Computed values

## a-InGaZnO₄ (cooling rate 3 K/ps), In atom (neighbours O at 2.10, 2.15, 2.15, 2.15, 2.21 and 2.52 Å; nearest metal Zn at 2.92 Å; 3.08 Å from the defect) at interstitial H (charge 0; as H on metal; nearest metals Zn at 1.8 Å, Zn at 2.1 Å, In at 2.6 Å, Zn at 2.8 Å and In at 3.1 Å)
HSE06 on r2SCAN geometries results
remark: a learned potential made the glass; the structure isn't a minimum in HSE06; this form is never the stable one in HSE06
net s spin on the atom (in its PAW sphere): -0.001 electrons
net p spin on the atom (in its PAW sphere): -0.001 electrons
net d spin on the atom (in its PAW sphere): 0.000 electrons